Computed values

[harmonic transition-state theory on rev-vdW-DF2] reaction Ru(C2H5)(Cp)* → Ru(C2H5)* + (Cp)* on Ru(10-11) (remark: this method missed its lab check on barriers; the barrier may be far too high, as the path may not begin at the reactant's lowest pose): log₁₀ of the forward rate constant k_f (s⁻¹) at 200 °C = 4.9, log₁₀ of the forward rate constant k_f (s⁻¹) at 300 °C = 6.2, log₁₀ of the forward rate constant k_f (s⁻¹) at 400 °C = 7.1, log10 of the site-normalized backward rate constant in s⁻¹ at unit coverages, 300 °C = -0.1
[harmonic transition-state theory on rev-vdW-DF2] surface reaction MoBr(ads) → Mo(ads) + Br(ads) on Mo(321) (remark: this method missed its lab check on barriers; no saddle, as the path falls straight to the products): log₁₀ of the forward rate constant k_f (s⁻¹) at 200 °C = 11.5, log₁₀ of the forward rate constant k_f (s⁻¹) at 300 °C = 11.6, log₁₀ of the forward rate constant k_f (s⁻¹) at 400 °C = 11.7, log10 of the site-normalized backward rate constant in s⁻¹ at unit coverages, 300 °C = 11.4